1. bare Ir(111), C atom (bonded to 3 H and C; one of 9 alike) of intact adsorbed Ta(NtBu)(NEt2)3, coverage 0.63 per nm²: r2SCAN on r2SCAN+rVV10 geometries Bader charge on C in the ground state 0.00 e, spread of the C 1s initial-state shifts across like atoms (highest minus lowest) 0.60 eV
2. α-cristobalite SiO2 (101) with silanol number α_OH = 4.9 nm⁻² (single silanols), C atom (in C10H26MoN3O; bonded to 3 H and N; one of 2 alike) of the adsorbed product of the step O-Mo(NtBu)2(NMe2)* + H2O → O-Mo(NtBu)(NHtBu)(NMe2)(OH)* (earlier: Mo(NtBu)2(NMe2)2 binds at O-H and loses NMe2 as HNMe2), coverage 0.61 per nm²: r2SCAN on r2SCAN+rVV10 geometries (remark: the product may have lower forms) Bader charge on C in the ground state 0.32 e, final-state partial charge on C from Bader analysis, including the charge of the core hole -0.77 e, ΔN_Bader of the adsorbate (core-hole state minus ground state, overestimates charge transfer) 0.10, spread of the C 1s initial-state shifts across like atoms (highest minus lowest) 0.13 eV
3. adsorbate-free W (110) facet, C atom (bonded to 2 O and C, and to W of the surface) of intact adsorbed CF3COOH, coverage 0.88 per nm²: r2SCAN on r2SCAN+rVV10 geometries Bader charge on C in the ground state 0.68 e, final-state partial charge on C from Bader analysis, including the charge of the core hole -0.07 e, ΔN_Bader of the adsorbate (core-hole state minus ground state, overestimates charge transfer) 0.63
4. hydroxylated α-Al2O3(0001) termination with 15.3 μ-OH/nm², C atom (in a molecule with no bond to the surface; bonded to 3 H and C; one of 6 alike) of intact adsorbed 2,2,6,6-tetramethyl-3,5-heptanedione (enol), coverage 0.73 per nm²: r2SCAN on r2SCAN+rVV10 geometries Bader charge on C in the ground state 0.02 e, final-state partial charge on C from Bader analysis, including the charge of the core hole -1.09 e, ΔN_Bader of the adsorbate (core-hole state minus ground state, overestimates charge transfer) 0.06, spread of the C 1s initial-state shifts across like atoms (highest minus lowest) 0.63 eV
5. bare Si0.5Ge0.5(100), with buckled dimers (p(2×2)), C atom (bonded to 3 C and Ru) of intact adsorbed Ru(EtCp)2, coverage 0.82 per nm²: r2SCAN on r2SCAN+rVV10 geometries (remark: one random arrangement of the alloy; partly dissociated, with a bond stretched by over 18%) Bader charge on C in the ground state -0.07 e
6. bare wurtzite ZnO(10-10), C atom (in CHO2; bonded to H and 2 O) of reacted HCOOH (split into CHO2 (on Zn) and H (on O)), coverage 0.75 per nm²: r2SCAN on r2SCAN+rVV10 geometries (remark: other products may be lower; less sure, as electrons probably drifted into a level that the hole pulls down) final-state partial charge on C from Bader analysis, including the charge of the core hole 0.48 e, ΔN_Bader of the adsorbate (core-hole state minus ground state, overestimates charge transfer) 0.42
7. clean β-Si3N4(0001) surface, C atom (bonded to 2 C and Co) of intact adsorbed dicobalt hexacarbonyl tert-butylacetylene, coverage 0.67 per nm²: r2SCAN on r2SCAN+rVV10 geometries (remark: the surface is metastable, as it has a lower form; partly dissociated, with a bond stretched by over 18%; at best metastable, as a reacted form is lower; a bond of the surface opens) Bader charge on C in the ground state -0.27 e, final-state partial charge on C from Bader analysis, including the charge of the core hole -1.08 e, ΔN_Bader of the adsorbate (core-hole state minus ground state, overestimates charge transfer) 0.43
8. a-HfO2 functionalized with OH at 6.7 groups/nm², C atom (bonded to 3 H and N; one of 6 alike) of intact adsorbed Al(NMe2)3, coverage 0.84 per nm²: r2SCAN on r2SCAN+rVV10 geometries (remark: one small patch, and a learned potential made the glass; at best metastable, as a reacted form is lower) Bader charge on C in the ground state 0.25 e, final-state partial charge on C from Bader analysis, including the charge of the core hole -0.79 e, ΔN_Bader of the adsorbate (core-hole state minus ground state, overestimates charge transfer) 0.11, spread of the C 1s initial-state shifts across like atoms (highest minus lowest) 0.17 eV
9. clean NiSi(010) (Pnma setting, b the shortest axis), C atom (bonded to 2 H and 2 C; one of 2 alike) of intact adsorbed BuSH, coverage 0.89 per nm²: r2SCAN on r2SCAN+rVV10 geometries (remark: the thin slab distorts; the surface is metastable, as it has a lower form; at best metastable, as a reacted form is lower; the hole is probably overscreened in this small cell) final-state partial charge on C from Bader analysis, including the charge of the core hole -1.06 e, ΔN_Bader of the adsorbate (core-hole state minus ground state, overestimates charge transfer) 0.32
10. adsorbate-free Pt (111) facet, C atom (in C9H15Pt; bonded to H, 2 C and Pt, and to Pt of the surface; one of 2 alike) of the adsorbed product of the step Pt(MeCp)Me3 → C9H15Pt* + H* (Pt(MeCp)Me3 dissociates at a C-H bond of the ring's methyl), coverage 0.94 per nm²: r2SCAN on r2SCAN+rVV10 geometries (remark: the program warned about the relaxation's electronic state; the product may have lower forms) Bader charge on C in the ground state -0.12 e, final-state partial charge on C from Bader analysis, including the charge of the core hole -1.18 e, ΔN_Bader of the adsorbate (core-hole state minus ground state, overestimates charge transfer) 0.77
11. clean TiN(100), C atom (bonded to 3 H and N; one of 2 alike) of intact adsorbed SiH3(NMe2), coverage 0.86 per nm²: r2SCAN on r2SCAN+rVV10 geometries Bader charge on C in the ground state 0.36 e
12. adsorbate-free Ru (0001) facet, C atom (bonded to 3 H and C; one of 6 alike) of intact adsorbed SiH2(NHtBu)2, coverage 0.63 per nm²: r2SCAN on r2SCAN+rVV10 geometries (remark: at best metastable, as a reacted form is lower) Bader charge on C in the ground state 0.05 e, final-state partial charge on C from Bader analysis, including the charge of the core hole -1.08 e, ΔN_Bader of the adsorbate (core-hole state minus ground state, overestimates charge transfer) 0.32, spread of the C 1s initial-state shifts across like atoms (highest minus lowest) 0.67 eV
13. adsorbate-free Co (0001) facet, C atom (bonded to H and 2 C, and to Co of the surface; C-C 1.43 to 1.44 Å, C-surface Co 2.36 Å; one of 2 alike) of intact adsorbed PhSH, coverage 1.19 per nm²: r2SCAN on r2SCAN+rVV10 geometries (remark: at best metastable, as a reacted form is lower) Bader charge on C in the ground state -0.23 e, final-state partial charge on C from Bader analysis, including the charge of the core hole -1.23 e, ΔN_Bader of the adsorbate (core-hole state minus ground state, overestimates charge transfer) 0.87
14. 4H-carborundum in P6_3mc, no. 186, substitutional vanadium impurity at the Si site complexed with the C self-interstitial, 4H polytype, charge -1, on the Si site with 4 C at 1.88 to 1.89 Å and the C site with 4 Si at 1.89 Å, atom: C with 3 Si at 1.81 to 1.83 Å and 1 V at 2.01 Å, 2.0 Å from the defect: r2SCAN ground-state Bader charge of C -2.56 e, change in C Bader charge relative to the perfect crystal 0.17 e
15. 2H-aluminium nitride, substitutional C impurity at the N site complexed with a substitutional Ga impurity at the Al site (C_N–Ga_Al), charge -1, atom: C with 3 Al at 1.89 Å and 1 Ga at 1.92 Å, part of the defect: r2SCAN ground-state Bader charge of C -2.62 e
16. bare bixbyite In2O3(111), C atom (bonded to 3 H and Si; C-Si 1.88 Å; one of 2 alike) of intact adsorbed SiMe3(NMe2), coverage 0.56 per nm²: r2SCAN on r2SCAN+rVV10 geometries Bader charge on C in the ground state -0.75 e, final-state partial charge on C from Bader analysis, including the charge of the core hole -1.36 e, ΔN_Bader of the adsorbate (core-hole state minus ground state, overestimates charge transfer) 0.12, spread of the C 1s initial-state shifts across like atoms (highest minus lowest) 0.30 eV